Computed values

- amorphous In-Ga-Zn oxide (In:Ga:Zn = 1:1:2), In atom (neighbours O at 2.04, 2.13, 2.15, 2.19 and 2.23 Å; H at 2.19 Å; nearest metal In at 3.06 Å; 2.19 Å from the defect) at interstitial H (charge 0; as H on metal; nearest metals Zn at 1.7 Å, In at 2.2 Å, Zn at 2.4 Å, Zn at 2.6 Å and Zn at 3.2 Å): HSE06 on r2SCAN geometries (remark: a learned potential made the glass; the structure isn't a minimum in HSE06; this form is never the stable one in HSE06) s-orbital spin population in the atom's PAW sphere -0.007 electrons, p-projected spin density integrated over the atomic PAW sphere -0.001 electrons, d-projected spin population within the atomic PAW sphere 0.008 electrons
- amorphous oxide of Ga and Zn in the atomic ratio 1:5, Ga atom (neighbours O at 1.82, 1.84 and 1.84 Å; nearest metal Zn at 2.88 Å; 1.71 Å from the defect) with the most spin in its sphere at an O vacancy (charge +1; the missing O was bonded to 1 Ga and 3 Zn; nearest metals Ga at 1.7 Å, Zn at 1.9 Å, Zn at 2.2 Å, Zn at 2.7 Å and Zn at 3.3 Å): LAK on r2SCAN geometries (remark: a learned potential made the glass; the structure isn't a minimum in HSE06; this form is never the stable one in HSE06) s-orbital spin population in the atom's PAW sphere 0.025 electrons, p-projected spin density integrated over the atomic PAW sphere 0.058 electrons, d-projected spin population within the atomic PAW sphere 0.017 electrons
- amorphous Ga2O3, Ga atom (neighbours O at 1.89, 1.90, 1.98, 2.02, 2.08 and 2.11 Å; nearest metal Ga at 2.94 Å; 4.27 Å from the defect) at an O vacancy (charge +1; the missing O was bonded to 4 Ga; nearest metals Ga at 1.7 Å, Ga at 2.1 Å, Ga at 2.2 Å, Ga at 2.3 Å and Ga at 3.3 Å): r²SCAN (remark: a learned potential made the glass; this form is never the stable one in HSE06) s-orbital spin population in the atom's PAW sphere 0.003 electrons, p-projected spin density integrated over the atomic PAW sphere 0.003 electrons, d-projected spin population within the atomic PAW sphere 0.002 electrons
- amorphous InGaZnO4, O atom (neighbours Ga at 1.93 Å (which has 5 O), Ga at 2.09 Å (5 O), In at 2.14 Å (5 O); H at 1.77 Å; 1.78 Å from the defect) at an O vacancy holding one H (charge 0; as H on metal; the missing O was bonded to 1 In, 1 Ga and 1 Zn; nearest metals Ga at 1.6 Å, In at 1.8 Å, Ga at 2.6 Å, Ga at 3.5 Å and Ga at 3.6 Å): r²SCAN (remark: a learned potential made the glass; the structure isn't a minimum in HSE06; this form is never the stable one in HSE06) s-orbital spin population in the atom's PAW sphere 0.004 electrons, p-projected spin density integrated over the atomic PAW sphere 0.057 electrons
- amorphous oxide of Ga and Zn in the atomic ratio 5:1, Ga atom (neighbours O at 1.89, 1.91, 1.94, 2.00 and 2.04 Å; nearest metal Zn at 2.99 Å; 4.45 Å from the defect) at an O vacancy (charge +1; the missing O was bonded to 2 Ga and 1 Zn; nearest metals Ga at 1.6 Å, Zn at 2.0 Å, Ga at 2.5 Å, Ga at 2.8 Å and Ga at 3.2 Å): HSE06 on r2SCAN geometries (remark: a learned potential made the glass; this form is never the stable one in HSE06) s-orbital spin population in the atom's PAW sphere 0.005 electrons, p-projected spin density integrated over the atomic PAW sphere 0.003 electrons, d-projected spin population within the atomic PAW sphere 0.001 electrons
- amorphous oxide of In and Zn in the atomic ratio 1:5, O atom (neighbours Zn at 1.89 Å (which has 4 O), Zn at 2.03 Å (4 O), Zn at 2.10 Å (5 O), Zn at 2.10 Å (4 O); 2.77 Å from the defect) at interstitial H (charge 0; as H on metal; nearest metals Zn at 1.7 Å, Zn at 1.7 Å, Zn at 2.5 Å, Zn at 2.9 Å and Zn at 3.0 Å): r²SCAN (remark: a learned potential made the glass; the structure isn't a minimum in HSE06; this form is never the stable one in HSE06) s-orbital spin population in the atom's PAW sphere 0.004 electrons, p-projected spin density integrated over the atomic PAW sphere 0.138 electrons
- amorphous In-Ga-Zn oxide (In:Ga:Zn = 2:3:1), In atom (neighbours O at 2.10, 2.15, 2.18, 2.18, 2.25 and 2.39 Å; nearest metal Ga at 3.07 Å; 4.1 Å from the defect) at an O vacancy holding one H (charge 0; as H on metal; the missing O was bonded to 1 In and 2 Ga; nearest metals In at 2.0 Å, Zn at 2.2 Å, In at 3.1 Å, Ga at 3.2 Å and Ga at 3.2 Å): LAK on r2SCAN geometries (remark: a learned potential made the glass; this form is never the stable one in HSE06) s-orbital spin population in the atom's PAW sphere 0.008 electrons, p-projected spin density integrated over the atomic PAW sphere 0.004 electrons, d-projected spin population within the atomic PAW sphere 0.001 electrons
- amorphous In-Ga-Zn oxide (In:Ga:Zn = 1:2:1), O atom (neighbours Zn at 1.92 Å (which has 4 O), In at 2.05 Å (5 O), In at 2.09 Å (5 O); 3.07 Å from the defect) at an O vacancy (charge +1; the missing O was bonded to 2 In, 1 Ga and 1 Zn; nearest metals Zn at 2.1 Å, In at 2.2 Å, In at 2.3 Å, Ga at 2.5 Å and In at 3.3 Å): HSE06 on r2SCAN geometries (remark: a learned potential made the glass; this form is never the stable one in HSE06) s-orbital spin population in the atom's PAW sphere 0.005 electrons, p-projected spin density integrated over the atomic PAW sphere 0.035 electrons
- amorphous oxide of In and Ga in the atomic ratio 3:1, In atom (neighbours O at 2.01, 2.07, 2.09 and 2.10 Å; nearest metal Ga at 3.23 Å; 4.42 Å from the defect) at an O vacancy (charge +1; the missing O was bonded to 3 In and 1 Ga; nearest metals Ga at 1.7 Å, In at 1.9 Å, In at 2.4 Å, In at 3.2 Å and Ga at 3.4 Å): LAK on r2SCAN geometries (remark: a learned potential made the glass; it may ionize in a larger cell; this form is never the stable one in HSE06) s-orbital spin population in the atom's PAW sphere 0.006 electrons, p-projected spin density integrated over the atomic PAW sphere 0.004 electrons, d-projected spin population within the atomic PAW sphere 0.001 electrons
- amorphous In-Ga-Zn-O (In:Ga:Zn = 2:1:2), In atom (neighbours O at 2.06, 2.16, 2.17, 2.26, 2.32 and 2.55 Å; nearest metal Zn at 3.23 Å; 5.55 Å from the defect) at an O vacancy (charge +1; the missing O was bonded to 1 In, 1 Ga and 1 Zn; nearest metals In at 2.1 Å, Zn at 2.2 Å, Ga at 2.5 Å, Zn at 3.4 Å and Zn at 3.5 Å): HSE06 on r2SCAN geometries (remark: a learned potential made the glass; it may ionize in a larger cell; this form is never the stable one in HSE06) s-orbital spin population in the atom's PAW sphere 0.004 electrons, p-projected spin density integrated over the atomic PAW sphere 0.001 electrons, d-projected spin population within the atomic PAW sphere 0.001 electrons
- amorphous In-Ga-Zn oxide (In:Ga:Zn = 1:4:1), O atom (neighbours Ga at 1.83 Å (which has 4 O), Ga at 1.86 Å (3 O), Zn at 1.86 Å (4 O); 3.09 Å from the defect) at an O vacancy (charge +1; the missing O was bonded to 2 Ga and 1 Zn; nearest metals Zn at 1.8 Å, Ga at 1.8 Å, Ga at 2.3 Å, Zn at 3.5 Å and In at 3.6 Å): LAK on r2SCAN geometries (remark: a learned potential made the glass; this form is never the stable one in HSE06) s-orbital spin population in the atom's PAW sphere 0.007 electrons, p-projected spin density integrated over the atomic PAW sphere 0.053 electrons
- amorphous In-Ga-Zn oxide (In:Ga:Zn = 2:1:3), O atom (neighbours Zn at 1.95 Å (which has 4 O), Zn at 2.01 Å (4 O), Zn at 2.08 Å (4 O), Ga at 2.10 Å (4 O); 2.51 Å from the defect) at an O vacancy (charge +1; the missing O was bonded to 2 In, 1 Ga and 1 Zn; nearest metals Ga at 1.8 Å, In at 2.3 Å, In at 2.4 Å, Zn at 2.5 Å and Ga at 3.2 Å): LAK on r2SCAN geometries (remark: a learned potential made the glass; it may ionize in a larger cell; this form is never the stable one in HSE06) s-orbital spin population in the atom's PAW sphere 0.006 electrons, p-projected spin density integrated over the atomic PAW sphere 0.034 electrons
- amorphous In-Ga-Zn oxide (In:Ga:Zn = 1:3:6), O atom (neighbours Ga at 1.81 Å (which has 3 O), Zn at 1.87 Å (4 O), Zn at 1.91 Å (4 O); 2.89 Å from the defect) at an O vacancy (charge +1; the missing O was bonded to 2 Ga and 2 Zn; nearest metals Ga at 1.8 Å, Zn at 2.2 Å, Zn at 2.4 Å, Ga at 3.0 Å and Zn at 3.1 Å): LAK on r2SCAN geometries (remark: a learned potential made the glass; it may ionize in a larger cell; this form is never the stable one in HSE06) s-orbital spin population in the atom's PAW sphere 0.008 electrons, p-projected spin density integrated over the atomic PAW sphere 0.044 electrons
- amorphous In-Ga-Zn-O (In:Ga:Zn = 1:1:4), Zn atom (neighbours O at 1.97, 2.04 and 2.06 Å; nearest metal Zn at 2.74 Å; 1.7 Å from the defect) with the most spin in its sphere at an O vacancy (charge +1; the missing O was bonded to 1 In and 3 Zn; nearest metals Zn at 1.7 Å, Zn at 1.7 Å, Zn at 1.9 Å, In at 2.4 Å and Ga at 3.6 Å): LAK on r2SCAN geometries (remark: a learned potential made the glass; this form is never the stable one in HSE06) s-orbital spin population in the atom's PAW sphere 0.066 electrons, p-projected spin density integrated over the atomic PAW sphere 0.046 electrons, d-projected spin population within the atomic PAW sphere -0.003 electrons
- amorphous In-Ga-Zn-O (In:Ga:Zn = 1:3:2), In atom (neighbours O at 2.05, 2.10, 2.11, 2.24 and 2.27 Å; nearest metal Ga at 3.03 Å; 4.26 Å from the defect) at an O vacancy (charge +1; the missing O was bonded to 1 In and 2 Zn; nearest metals In at 2.0 Å, Zn at 2.0 Å, Zn at 2.5 Å, In at 3.4 Å and In at 3.4 Å): r²SCAN (remark: a learned potential made the glass; this form is never the stable one in HSE06) s-orbital spin population in the atom's PAW sphere 0.002 electrons, p-projected spin density integrated over the atomic PAW sphere 0.000 electrons, d-projected spin population within the atomic PAW sphere 0.000 electrons
- amorphous In-Ga-Zn oxide (In:Ga:Zn = 3:2:1), In atom (neighbours O at 2.14, 2.14, 2.19, 2.19, 2.25 and 2.29 Å; nearest metal Ga at 3.20 Å; 4.66 Å from the defect) at an O vacancy (charge +1; the missing O was bonded to 1 In and 2 Ga; nearest metals Ga at 1.8 Å, Ga at 2.1 Å, In at 2.6 Å, Ga at 3.3 Å and Zn at 3.6 Å): r²SCAN (remark: a learned potential made the glass; it may ionize in a larger cell; this form is never the stable one in HSE06) s-orbital spin population in the atom's PAW sphere 0.004 electrons, p-projected spin density integrated over the atomic PAW sphere 0.001 electrons, d-projected spin population within the atomic PAW sphere 0.000 electrons